Calculated properties

Formula, Symmetry, System, Method, Remark, Result
HgZn3S4, Amm2, -, r²SCAN, -, Voigt–Reuss–Hill shear modulus 27.61 GPa; polycrystalline Young's modulus (Hill) 73.51 GPa; VRH Poisson's ratio 0.331; v_L (polycrystal) 4.592 km s⁻¹; transverse elastic wave velocity in the polycrystal 2.308 km s⁻¹; elastic Debye temperature θ_D 279.2 K
ilmenite-type nickel titanate, -, "copper on the nickel site, doped with 25% copper", TM, not the ground state, M_tot per cell 7 μB; max. atomic spin moment m_s 1.610 μB
IrRhZn4Si2, P-6m2, -, LDA, doubtful: it includes the strain energy of another functional's geometry, formation enthalpy -0.39 eV per atom
In5P2AsSb2, Cm, "neutral interstitial hydrogen, relative to the pure elements, supercell of 30 atoms", r²SCAN, -, defect formation enthalpy ΔH_f 1.40 eV
Ti6AlPb, P-3m1, -, vdW-DF3-opt1, -, calculated VBM–CBM gap 0.00 eV
nickel phosphorus triselenide, C2/m, "two-dimensional (2D) nanosheet, 1L", r²SCAN, not the ground state; doubtful: it includes the strain energy of another functional's geometry, formation enthalpy -0.26 eV per atom
W2IrPt, P4/mmm, "(110) surface, 3.9 Å film", HSE12s, doubtful, density of states within about 0.2 eV of the Fermi energy 0.441 states/eV per atom
GaAl5P3Sb3, Pmm2, -, PET-MAD-S 1.6 (machine-learned potential), -, compression modulus 63 GPa
Sc4Ru3Fe(100) slab, I4/mmm, t_film = 8.9 Å, HSE, -, magnetization M 0.49 μB per atom
Rb2MoBr5I, I4mm, "neutral molybdenum vacancy defect, 36-atom supercell", vdW-DF2, -, density of states within about 0.4 eV of the Fermi energy 0.379 states/eV per atom; spin polarization near E_F 86.02 %; M_tot per cell 6 μB; max. atomic spin moment m_s 1.703 μB
CaCu2Al, -, "(11-20) surface slab, ~10 Å thick, outermost Al replaced by Sn", HSE, -, work function Φ 3.98 eV
Sc7AlN8, P2/m, "arsenic on the nitrogen site (site 3 of 4), 1/16 substitution", HSE, -, calculated largest gap near E_F 0.554 eV; calculated HOMO-LUMO gap 0.554 eV
SrBi2O4, R-3m, "two-dimensional (2D) nanosheet, 1L", HSE06+D3, -, calculated min. direct gap 4.434 eV; hole effective mass m_h* harmonically averaged over directions 0.744 m0
PdNiP, -, "(100) surface slab, thickness: approx. 14 Å, indexing: ordered cell, substitution: Mn for outermost Ni", GGA-PBEsol, -, average nearest-neighbor distance 2.274 Å; height difference Δz between the highest and lowest atoms 12.89 Å; nearest-neighbour distance from a substitution site to the rest of the slab 2.257 Å
Sc2BiTe, R-3m, "neutral bismuth vacancy defect, 28-atom supercell", MN15-L, -, density of states within about 0.4 eV of the Fermi energy 0.569 states/eV per atom
Sn2S3Se, P-1, -, r²SCAN+D3(BJ), "doubtful: differences from other cells or methods may come from unequal k-meshes, smearings or other settings", hole effective mass m_h* harmonically averaged over directions 1.754 m0
FrAt, Pm-3m, "neutral At vacancy, 32-atom cell", HSE, "doubtful: the k-mesh, or the interpolation on it, may be too coarse", calculated largest gap near E_F 2.933 eV
Zr2PdAl3, R-3m, "Ti substituting for Zr, 1 in 8", HSE, -, density of states within about 0.4 eV of the Fermi energy 0.628 states/eV per atom
Ba2BiSbO6(010) slab, C2/m, t_film = 12.0 Å, HISS, -, CBM depth below vacuum 2.87 eV
Cs2LiCoC6N6, Fm-3m, "neutral N-on-C antisite, 32-atom cell, from the pure elements", LDA, doubtful: it includes the strain energy of another functional's geometry, defect formation enthalpy ΔH_f -0.15 eV
Ba3Ge4, Immm, "(010) surface, 5.0 Å film", r²SCAN, -, E_surf 0.76 J/m^2
Mg3Sc4Cu, P4/mmm, "neutral magnesium-on-scandium antisite (13-fold site), relative to the pure elements, supercell of 32 atoms", PET-OMAD-S (machine-learned potential), -, defect formation enthalpy ΔH_f 0.23 eV
AuO, I41/a, "nitrogen on the oxygen site, 1/16 substitution", SevenNet-0+D3(BJ) (machine-learned potential), -, ΔE_sub 2.39 eV
Nb8In(110) slab, I4/mmm, t_film = 6.9 Å, optB88-vdW, doubtful: it includes the strain energy of another functional's geometry, E_surf 2.59 J/m^2
hexagonal tungsten carbide, P-6m2, "rhenium on the tungsten site, 1/18 substitution", r²SCAN, -, ΔE_sub 0.10 eV
TiSn3S8, C2/m, "Cr substituting for Sn (site 1 of 2), 1 in 6", r²SCAN+rVV10, "doubtful: the moment doesn't fit the electron count, so bands are partly filled on this k-mesh", M_tot per cell 2.539 μB; max. atomic spin moment m_s 2.802 μB
Nb2CSe2, -, "nitrogen on the carbon site in a sheet, 1/9 substitution", r²SCAN+SOC, -, work function Φ 5.15 eV
Ta4Nb4AsP7, Cm, "neutral tantalum-on-niobium antisite (site 3 of 4), 32-atom supercell", HSEsol, -, density of states within about 0.4 eV of the Fermi energy 0.129 states/eV per atom
ScZrSi, P-62m, "neutral zirconium-on-silicon antisite (next to 6 Sc and 3 Zr), relative to the pure elements, supercell of 27 atoms", PET-OMat-S (machine-learned potential), -, defect formation enthalpy ΔH_f 3.41 eV
Ba2SrMgSi2, Pmc21, -, GGA-PBEsol, -, formation enthalpy -0.37 eV per atom
YAgSeTe, Cmm2, "neutral interstitial selenium, relative to the pure elements, supercell of 32 atoms", PET-MAD-S 1.6 (machine-learned potential), -, defect formation enthalpy ΔH_f 0.48 eV
LaNbPO(100) slab, P4/nmm, t_film = 6.0 Å, HISS, -, density of states within about 0.2 eV of the Fermi energy 0.421 states/eV per atom